With DD-PBE0 on HSE06 geometries, we obtain for a H–Ti defect pair (H_i–Ti_Al) in AlN (charge -2, spin 1, about Cs symmetry, nucleus: Al with 4 N at 1.84 to 1.93 Å, 3.04 Å from the atom with the most spin, mean of 2 alike) (remark: the isotropic part lacks core polarization) an isotropic ²⁷Al hyperfine coupling a of -1.86 MHz and an axial ²⁷Al hyperfine coupling b (A∥ = a + 2b) of 0.96 MHz.
With r2SCAN on HSE06 geometries, we obtain for an O–Ga defect pair (O_i–Ga_Al) in α-Al2O3 (R-3c, rhombohedral) (charge -1, spin 1/2, about C1 symmetry, nucleus: Al with 6 O at 1.83 to 2.05 Å, 1.85 Å from the atom with the most spin) (remark: this charge is never the stable one; the isotropic part lacks core polarization) an isotropic ²⁷Al hyperfine coupling a of -13.5 MHz and an axial ²⁷Al hyperfine coupling b (A∥ = a + 2b) of 0.70 MHz.